First-principles data

r2SCAN meta-GGA gives tetragonal P42/nmc Hf0.5Zr0.5O2 with Sr and Nb substituting 6.25% and 12.5% of the cations, respectively (stress-free, one quasi-random Hf13Zr13Nb4Sr2O64 cell) (remark: not checked against measurements; the tetragonal cell is distorted, and is tetragonal only on average) a shortest edge of the pseudocubic cell of 5.095 Å, a middle edge of the pseudocubic cell of 5.119 Å and a longest edge of the pseudocubic cell of 5.341 Å. r2SCAN meta-GGA gives Mg on Si's site next to interstitial F in 4H-SiC (space group P63mc) (4H polytype, charge 0, Cs symmetry, local vibrational mode: the 4th highest of 6, mostly of atoms other than the defect's F and Mg, in a phonon gap) a share of the mode's kinetic energy (on a C 2.02 Å from the defect's Mg) of 0.31, a share of the mode's kinetic energy (on a C 2.01 Å from the defect's Mg) of 0.23, a share of the mode's kinetic energy (on a C 2.29 Å from the defect's Mg) of 0.09, a share of the mode's kinetic energy (on a Si 2.55 Å from the defect's Mg, the higher in share of 2 such) of 0.04, a share of the mode's kinetic energy (on the defect's Mg) of 0.04 and a share of the mode's kinetic energy (on a Si 2.55 Å from the defect's Mg, the lower in share of 2 such) of 0.03. r2SCAN with semicore states gives an In atom (bonded to 6 O at 2.13 to 2.37 Å) in amorphous indium gallium oxide with an atomic In:Ga ratio of 2:1 (defect-free, quenched sample 5) (remark: such values missed their lab check, which had only other elements; a learned potential made the glass) a quadrupole coupling C_Q of ¹¹⁵In of 237 MHz. r2SCAN+rVV10 gives a gain peak (mostly the O-H stretch of hydrogen-bonded OH bonded to Si; the lower in wavenumber of 2 such) in the infrared difference spectrum (after less before, reacting groups only, field normal to the surface, 20 cm-1 line width) of the step O-SiMe3* + ZrCp(NMe2)3 → O-Zr(C5H5)(NMe2)2* + SiMe3(NMe2) (earlier: SiMe3(NMe2) binds at O-H and loses NMe2 as HNMe2) on α-cristobalite SiO2(101) with 4.9 single silanols per nm² (1.6 nm² cell) (remark: such values missed their lab check in r2SCAN+rVV10; the product may have lower forms) a harmonic wavenumber of 2574 cm-1. RPBE on r2SCAN+rVV10 geometries gives a single Cs atom on free-standing graphene with a divacancy, 4 rim atoms replaced by N and O in turn (remark: not checked against measurements) a barrier to pass through the sheet from where it lands of 5.91 eV. rev-vdW-DF2 gives CoH(PF3)4 adsorbed on Co/Si-terminated CoSi(100) precovered with 20.5 Co per nm² (1.56 nm² cell) (remark: it may split as it lands) a net Bader charge on the adsorbate of -0.70 e, a work function change on adsorption of 0.14 eV and a highest harmonic wavenumber of the adsorbate of 1278 cm-1. r2SCAN + transition-state theory with a kT/h prefactor predicts that a regular near-interface Hf-O bond for (100)-oriented orthorhombic HfO2 on amorphous SiO2 (0.6 Å into the orthorhombic HfO2 from interface 1, total charge 0, reaction: Hf-O + HF → Hf-F + H-O) (remark: one path at one site in one model; not checked against measurements) has a log10 of the zero-point-corrected forward rate per second (at 125 °C) of 7.6, a log10 of the zero-point-corrected forward rate per second (at 400 °C) of 10.0, a log10 of the zero-point-corrected reverse rate per second (at 125 °C) of 6.6 and a log10 of the zero-point-corrected reverse rate per second (at 400 °C) of 9.4. r2SCAN meta-GGA gives Au on Al's site at the Al core of the 30° Shockley partial in AlSb (space group F-43m) (Burgers vector 1/6⟨112⟩, line along ⟨110⟩, glide plane (111), core structure: glide set, with its core atoms paired along the line, one defect per 17.5 Å of line) (remark: this method missed its lab check in Si) a binding energy to the dislocation (positive if they attract, Fermi level 0.14 eV above the valence band) of 1.37 eV and a binding energy to the dislocation (positive if they attract, Fermi level 1 eV above the valence band) of 0.34 eV.